Computed values

At the r2SCAN level, RbPd4S2 [Cmmm] shows a formation energy of -0.52 eV per atom.

At the r2SCAN level, a (2 1 1) slab of tetragonal NiIr₈ [I4/mmm, #139] (non-spin-polarized) shows a work function φ of 5.03 eV.

According to r2SCAN+rVV10, tetragonal Cs₂HgPdBr₆ [I4/mmm, #139] has an elongation of the equilibrium crystal habit of 1, a degree of flatness of the equilibrium particle shape of 1.12, a percentage area of the main crystallographic form in the equilibrium habit of 55 %, a mean surface energy of the equilibrium morphology of 0.24 J m⁻², a ΔEf (5 nm particle) of -1.099 eV per atom and a particle sphericity from the Wulff construction of 0.93.

According to r2SCAN, a (3 3 1) slab of cubic NaCu₆O₈ [Fm-3m, #225] has a surface energy of 0.83 J m⁻².

According to r2SCAN, orthorhombic SrIr₄Ge₅As [I222, #23] (non-spin-polarized) has a shear modulus G of 51.1 GPa and a Young modulus of 138 GPa.

According to HSE06, tetragonal NaZnAs [P4/nmm, #129] has a calculated lowest direct bandgap of 1.28 eV.

According to r2SCAN, a (2 1 1) slab of cubic Ta₁₆W₁₁Os₅ [Im-3m, #229] has a surface energy of 3.50 J m⁻².

At the r2SCAN+rVV10 level, WTeSe [C2/m] shows a volume per atom of 23.9 Å³/atom.

According to r2SCAN+rVV10, cubic PrPtBi [F-43m, #216] has a shear modulus G of 42 GPa and a Young modulus of 109 GPa.

At the the study of adsorption in HSE06+D4 (starting from r2SCAN's structures) level, the (110) surface of MgIn2Te4 [I-4] shows a H adsorption energy (HSE06+D4) of 0.51 eV.

According to r2SCAN, cubic LiB₆ [Pm-3m, #221] has a net spin moment of 0.00 μB/atom.

At the r2SCAN+rVV10 level, monoclinic AcBiO₃ [P2₁/c, #14] shows a net spin moment of 0.00 μB/atom.